First-principles data

CsKSe5 (space group Cm), neutral Cs vacancy, 28-atom cell, from the pure elements
functional: r2SCAN
formation energy: 3.14 eV

SnGe11 (space group P-4m2, no. 115), neutral vacant germanium site (site 4 of 6), supercell size: 24 atoms, chemical potential limit: Ge-rich
functional: MACE-MPA-0 (machine-learned potential)
formation energy: 1.99 eV

SrCa3Pt (space group Pm-3m), neutral Sr-on-Pt antisite, 40-atom cell, from the pure elements
functional: HSE06
remark: doubtful: it includes the strain energy of another functional's geometry
formation energy: 5.18 eV

Ga6AlAsSb6 (space group Imm2), neutral Al interstitial, 28-atom cell, from the pure elements
functional: HSE06
remark: doubtful: it includes the strain energy of another functional's geometry
formation energy: 2.82 eV

Cd2STe (space group P3m1, no. 156), neutral vacant tellurium site (site 2 of 3), 36-atom supercell, referenced to the pure elements
functional: MS2
remark: doubtful: it includes the strain energy of another functional's geometry
formation energy: 2.22 eV

Sc12GaAl3 (space group P4/mmm), neutral Sc vacancy (site 4 of 5), 32-atom cell, from the pure elements
functional: r2SCAN
formation energy: 1.32 eV

Pd9CuIn2 (space group P4/mmm, no. 123), neutral copper antisite on the indium site, 24-atom supercell, referenced to the pure elements
functional: optB88-vdW
remark: doubtful: it includes the strain energy of another functional's geometry
formation energy: 1.14 eV

Sn3TeSe3 (space group P21/m, no. 11), neutral vacant selenium site (4-fold site), 28-atom supercell, referenced to the pure elements
functional: r2SCAN
formation energy: 0.99 eV